Relaxed structures from a DFT study of N on O's site next to interstitial Li in ZnO (P63mc)

They can include metastable forms, forms that only their symmetry keeps from distorting, and reference structures, such as a clean host or a free molecule. Many lattices were held, and may come from another functional. Learned potentials proposed many of the starting structures, and made any amorphous part.

A supercell with the defect (1 Li, 1 N, 35 O and 36 Zn atoms), relaxed in r2SCAN:
73
Lattice="1.6177 -8.4059 -5.2115 -1.6177 8.4059 -5.2115 9.7063 0 -5.2115" pbc="T T T"
O 8.113 -0.916 -13.658
Zn 9.712 -1.889 -13.042
Zn 8.126 0.954 -13.017
O 8.064 -4.676 -11.061
O 9.707 -1.87 -11.071
O 6.497 3.733 -11.067
O 8.083 6.51 -11.073
O 6.457 -1.889 -11.048
O 4.844 0.936 -11.038
O 8.029 0.923 -11.045
Zn 9.678 -3.719 -10.462
Zn 1.608 -0.937 -10.488
Zn 8.14 4.638 -10.453
Zn 4.89 4.685 -10.459
Zn 6.422 -3.769 -10.447
Zn 8.087 -0.952 -10.441
Zn 4.863 -0.92 -10.408
Zn 3.222 1.863 -10.423
Zn 6.447 1.877 -10.409
O 6.439 -3.737 -8.466
O 9.627 -3.703 -8.483
O 1.627 -1.014 -8.524
O 8.065 -0.926 -8.463
O 0.029 1.891 -8.45
O 4.932 4.719 -8.478
O 8.113 4.652 -8.473
O 8.105 -6.543 -8.436
O 3.24 -3.743 -8.405
O 4.832 -0.926 -8.433
O 3.21 1.889 -8.448
O 6.444 1.868 -8.436
O 1.621 4.618 -8.404
Zn -0.117 3.786 -7.917
Zn 3.359 3.784 -7.917
Zn 6.5 -7.494 -7.797
Zn 1.62 -4.683 -7.794
Zn 4.853 -4.683 -7.783
Zn 8.044 -4.677 -7.829
Zn 3.234 -1.869 -7.772
Zn 6.457 -1.867 -7.837
Zn 9.685 -1.839 -7.837
Zn 1.617 0.786 -7.813
Zn 4.816 0.947 -7.797
Zn 8.05 0.925 -7.797
Zn 6.508 3.729 -7.823
Zn 1.622 6.518 -7.839
Zn 4.879 6.575 -7.808
Li 1.622 2.821 -6.551
O 3.235 -7.471 -5.857
O 6.483 -1.863 -5.86
N 1.619 1.002 -5.87
O 0.07 3.719 -5.889
O 3.173 3.716 -5.889
O 1.637 6.565 -5.861
O 1.608 -4.665 -5.816
O 4.866 -4.659 -5.806
O 3.232 -1.887 -5.807
O 4.91 0.921 -5.826
O 8.103 0.923 -5.827
Zn 1.628 -6.543 -5.213
Zn 3.229 -3.741 -5.188
Zn 4.858 -0.95 -5.217
Zn 8.1 -0.945 -5.211
Zn 1.613 -0.829 -5.243
Zn 6.5 1.869 -5.199
Zn -0.028 1.738 -5.148
Zn 3.262 1.74 -5.142
Zn 1.622 4.775 -5.131
O 1.619 -0.96 -3.229
O 4.862 -0.948 -3.236
O -0.032 1.86 -3.181
O 3.267 1.863 -3.176
Zn 1.618 0.92 -2.631

A supercell with the defect (1 Li, 1 N, 35 O and 36 Zn atoms), relaxed in HSE06:
73
Lattice="1.6177 -8.4059 -5.2115 -1.6177 8.4059 -5.2115 9.7063 0 -5.2115" pbc="T T T"
O 8.108 -0.92 -13.657
Zn 9.712 -1.887 -13.041
Zn 8.124 0.949 -13.019
O 8.066 -4.676 -11.06
O 9.704 -1.871 -11.069
O 6.494 3.733 -11.065
O 8.085 6.513 -11.071
O 6.456 -1.891 -11.049
O 4.847 0.935 -11.039
O 8.031 0.921 -11.045
Zn 9.68 -3.72 -10.458
Zn 1.608 -0.934 -10.482
Zn 8.134 4.641 -10.453
Zn 4.885 4.681 -10.456
Zn 6.425 -3.77 -10.447
Zn 8.084 -0.953 -10.441
Zn 4.863 -0.921 -10.41
Zn 3.224 1.863 -10.427
Zn 6.45 1.875 -10.411
O 6.443 -3.739 -8.465
O 9.639 -3.708 -8.478
O 1.625 -1.006 -8.517
O 8.067 -0.928 -8.461
O 0.024 1.889 -8.455
O 3.217 1.886 -8.452
O 4.92 4.709 -8.474
O 8.11 4.653 -8.472
O 8.105 -6.542 -8.436
O 3.24 -3.74 -8.407
O 4.836 -0.928 -8.434
O 6.448 1.868 -8.436
O 1.621 4.626 -8.411
Zn -0.104 3.779 -7.914
Zn 3.343 3.776 -7.913
Zn 6.501 -7.492 -7.799
Zn 1.619 -4.68 -7.796
Zn 4.855 -4.681 -7.788
Zn 8.051 -4.677 -7.83
Zn 3.233 -1.866 -7.777
Zn 6.46 -1.868 -7.836
Zn 9.688 -1.842 -7.838
Zn 1.617 0.802 -7.813
Zn 4.821 0.944 -7.8
Zn 8.053 0.923 -7.799
Zn 6.504 3.73 -7.825
Zn 1.62 6.523 -7.839
Zn 4.875 6.567 -7.812
Li 1.618 2.815 -6.52
O 3.235 -7.47 -5.857
O 6.483 -1.867 -5.858
N 1.618 1.005 -5.868
O 0.069 3.721 -5.886
O 3.17 3.716 -5.886
O 1.634 6.566 -5.858
O 1.608 -4.664 -5.818
O 4.863 -4.66 -5.81
O 3.233 -1.883 -5.811
O 4.909 0.92 -5.827
O 8.102 0.922 -5.827
Zn 1.628 -6.542 -5.219
Zn 3.229 -3.737 -5.196
Zn 4.86 -0.95 -5.218
Zn 8.099 -0.946 -5.212
Zn 1.612 -0.831 -5.246
Zn 6.499 1.868 -5.2
Zn -0.03 1.741 -5.147
Zn 3.264 1.742 -5.145
Zn 1.621 4.776 -5.134
O 1.618 -0.956 -3.228
O 4.862 -0.947 -3.236
O -0.031 1.862 -3.179
O 3.269 1.864 -3.176
Zn 1.62 0.923 -2.634

A supercell with the defect (1 Li, 1 N, 35 O and 36 Zn atoms), relaxed in PBEsol:
73
Lattice="1.6177 -8.4059 -5.2115 -1.6177 8.4059 -5.2115 9.7063 0 -5.2115" pbc="T T T"
O 8.111 -0.917 -13.658
Zn 9.711 -1.889 -13.039
Zn 8.125 0.953 -13.017
O 8.064 -4.677 -11.061
O 9.708 -1.869 -11.069
O 6.496 3.733 -11.066
O 8.083 6.513 -11.073
O 6.459 -1.889 -11.049
O 4.845 0.935 -11.038
O 8.031 0.923 -11.046
Zn 9.679 -3.72 -10.462
Zn 1.607 -0.936 -10.486
Zn 8.137 4.641 -10.452
Zn 4.887 4.683 -10.46
Zn 6.423 -3.769 -10.446
Zn 8.087 -0.951 -10.44
Zn 4.865 -0.921 -10.408
Zn 3.224 1.863 -10.419
Zn 6.448 1.877 -10.409
O 6.44 -3.737 -8.466
O 9.627 -3.703 -8.483
O 1.626 -1.013 -8.522
O 8.066 -0.926 -8.462
O 4.93 4.716 -8.48
O 8.111 4.653 -8.473
O 8.104 -6.544 -8.436
O 3.24 -3.742 -8.407
O 4.834 -0.927 -8.434
O 0.029 1.889 -8.449
O 3.21 1.886 -8.445
O 6.446 1.866 -8.436
O 1.62 4.62 -8.407
Zn -0.119 3.786 -7.914
Zn 3.359 3.784 -7.915
Zn 6.499 -7.494 -7.796
Zn 1.619 -4.682 -7.795
Zn 4.854 -4.684 -7.786
Zn 8.045 -4.678 -7.828
Zn 3.235 -1.869 -7.773
Zn 6.459 -1.867 -7.835
Zn 9.686 -1.839 -7.837
Zn 1.616 0.785 -7.808
Zn 4.818 0.945 -7.798
Zn 8.053 0.925 -7.797
Zn 6.507 3.728 -7.823
Zn 1.621 6.518 -7.84
Zn 4.877 6.573 -7.809
Li 1.621 2.823 -6.551
O 3.235 -7.47 -5.855
O 6.483 -1.863 -5.859
N 1.618 1.001 -5.869
O 0.065 3.722 -5.886
O 3.176 3.718 -5.887
O 1.636 6.568 -5.862
O 1.608 -4.665 -5.819
O 4.864 -4.661 -5.81
O 3.231 -1.885 -5.809
O 4.909 0.92 -5.827
O 8.103 0.924 -5.827
Zn 1.628 -6.541 -5.212
Zn 3.23 -3.74 -5.19
Zn 4.858 -0.95 -5.216
Zn 8.099 -0.944 -5.21
Zn 1.613 -0.827 -5.244
Zn 6.499 1.868 -5.197
Zn -0.026 1.738 -5.149
Zn 3.26 1.738 -5.146
Zn 1.621 4.779 -5.132
O 1.619 -0.958 -3.232
O 4.861 -0.948 -3.237
O -0.029 1.86 -3.184
O 3.266 1.861 -3.181
Zn 1.619 0.92 -2.628

A supercell with the defect (1 Li, 1 N, 35 O and 36 Zn atoms), relaxed in RPBE:
73
Lattice="1.6177 -8.4059 -5.2115 -1.6177 8.4059 -5.2115 9.7063 0 -5.2115" pbc="T T T"
O 8.119 -0.905 -13.655
Zn 9.71 -1.894 -13.043
Zn 8.14 0.965 -13.011
O 8.06 -4.676 -11.059
O 9.715 -1.864 -11.072
O 6.498 3.733 -11.067
O 8.078 6.506 -11.074
O 6.46 -1.889 -11.043
O 4.84 0.934 -11.035
O 8.028 0.93 -11.041
Zn 9.674 -3.716 -10.468
Zn 1.611 -0.943 -10.507
Zn 8.144 4.634 -10.454
Zn 4.893 4.691 -10.465
Zn 6.416 -3.771 -10.446
Zn 4.863 -0.923 -10.403
Zn 8.092 -0.947 -10.445
Zn 3.219 1.86 -10.412
Zn 6.442 1.878 -10.405
O 6.43 -3.733 -8.465
O 9.605 -3.693 -8.488
O 1.63 -1.035 -8.541
O 8.06 -0.918 -8.466
O 8.118 4.648 -8.474
O 4.951 4.734 -8.484
O 8.109 -6.546 -8.431
O 3.242 -3.75 -8.404
O 4.824 -0.923 -8.428
O 0.048 1.896 -8.44
O 3.192 1.893 -8.435
O 6.433 1.866 -8.432
O 1.621 4.6 -8.386
Zn -0.143 3.797 -7.918
Zn 3.386 3.793 -7.92
Zn 6.502 -7.498 -7.796
Zn 1.624 -4.685 -7.785
Zn 4.853 -4.687 -7.772
Zn 8.031 -4.68 -7.829
Zn 3.235 -1.88 -7.765
Zn 6.455 -1.861 -7.839
Zn 9.679 -1.829 -7.838
Zn 1.617 0.753 -7.809
Zn 4.801 0.95 -7.791
Zn 8.046 0.931 -7.796
Zn 6.514 3.726 -7.821
Zn 1.625 6.506 -7.843
Zn 4.884 6.588 -7.803
Li 1.621 2.816 -6.627
O 3.236 -7.472 -5.863
O 6.482 -1.855 -5.862
N 1.62 1.007 -5.875
O 0.067 3.713 -5.893
O 3.176 3.71 -5.894
O 1.643 6.557 -5.865
O 1.607 -4.665 -5.807
O 4.866 -4.659 -5.794
O 3.226 -1.891 -5.798
O 4.911 0.925 -5.821
O 8.108 0.926 -5.824
Zn 1.635 -6.545 -5.205
Zn 3.229 -3.745 -5.17
Zn 4.854 -0.947 -5.218
Zn 8.1 -0.943 -5.208
Zn 1.615 -0.817 -5.242
Zn -0.021 1.749 -5.153
Zn 6.504 1.87 -5.193
Zn 3.257 1.753 -5.149
Zn 1.623 4.762 -5.134
O 1.622 -0.967 -3.232
O 4.861 -0.952 -3.237
O -0.031 1.861 -3.182
O 3.27 1.863 -3.178
Zn 1.621 0.918 -2.64
